aluminum arsenide (space group P4_2/mnm) by r2SCAN shifted to the HSE06 gap => n(0) 2.79, high-frequency dielectric constant 7.80, n at 589 nm 3.05, birefringence in the long-wavelength limit 0.051, Δn at 589 nm 0.093, photon energy hν at the 1 per micron onset of direct absorption 2.93 eV; vs expt.: AlAs (sphalerite, F-43m): electronic permittivity 8.16 (extrapolated to high frequency); AlAs (zincblende, F-43m): refractive index 3.178 (298 K, at band-gap photon energy)
BaAg6F12 (space group R-3m) by r2SCAN shifted to the HSE06 gap => n(0) 4.82, high-frequency dielectric constant 23.2, birefringence in the long-wavelength limit 4.350, Δn at 589 nm 0.934, photon energy hν at the 1 per micron onset of direct absorption 0.55 eV, calculated blueshift of the absorption onset from the bandgap 0.04 eV
Li2CoSiO4 (space group Pna21) by r2SCAN+U shifted to the HSE06 gap => n(0) 1.68, high-frequency dielectric constant 2.83, n at 589 nm 1.70, birefringence in the long-wavelength limit 0.016, Δn at 589 nm 0.018, Abbe's number 50
Li2B2S5 (space group Cmcm) by r2SCAN shifted to the HSE06 gap => n(0) 2.05, high-frequency dielectric constant 4.19, n at 589 nm 2.13, birefringence in the long-wavelength limit 0.428, Δn at 589 nm 0.479, Abbe's number 18
V2OF5 (space group Pc) by r2SCAN+U shifted to the HSE06 gap => n(0) 1.83, high-frequency dielectric constant 3.33, n at 589 nm 1.93, birefringence in the long-wavelength limit 0.306, Δn at 589 nm 0.392, Abbe's number 7.3
CuAc4LiO8 (space group Cmmm) by r2SCAN shifted to the HSE06 gap => n(0) 2.10, high-frequency dielectric constant 4.43, n at 589 nm 2.35, birefringence in the long-wavelength limit 0.183, Δn at 589 nm 0.367, photon energy hν at the 1 per micron onset of direct absorption 2.00 eV
CeAg2Rb3F9 (space group P-3m1) by r2SCAN shifted to the HSE06 gap => n(0) 1.84, high-frequency dielectric constant 3.40, n at 589 nm 2.51, birefringence in the long-wavelength limit 0.115, Δn at 589 nm 1.033, photon energy hν at the 1 per micron onset of direct absorption 1.34 eV
barium amide (space group I4_1/amd) by r2SCAN shifted to the HSE06 gap => n(0) 1.62, high-frequency dielectric constant 2.61, n at 589 nm 1.64, birefringence in the long-wavelength limit 0.004, Δn at 589 nm 0.002, Abbe's number 29
BaSb2Te4 (space group Fdd2) by r2SCAN+rVV10 shifted to the HSE06 gap => n(0) 3.58, high-frequency dielectric constant 12.8, n at 589 nm 4.67, birefringence in the long-wavelength limit 0.572, Δn at 589 nm 0.772, photon energy hν at the 1 per micron onset of direct absorption 1.62 eV
NpIn2TlI6 (space group R3) by r2SCAN+rVV10 shifted to the HSE06 gap => n(0) 2.14, high-frequency dielectric constant 4.57, n at 589 nm 2.24, birefringence in the long-wavelength limit 0.037, Δn at 589 nm 0.042, Abbe's number 15
MnCuRbSe2 (space group I-4m2) by r2SCAN shifted to the HSE06 gap => n(0) 2.38, high-frequency dielectric constant 5.64, n at 589 nm 2.57, birefringence in the long-wavelength limit 0.155, Δn at 589 nm 0.220, photon energy hν at the 1 per micron onset of direct absorption 2.68 eV
Ti11Ba2O24 (space group P1) by r2SCAN shifted to the HSE06 gap => n(0) 2.20, high-frequency dielectric constant 4.84, n at 589 nm 2.27, birefringence in the long-wavelength limit 0.130, Δn at 589 nm 0.145, Abbe's number 22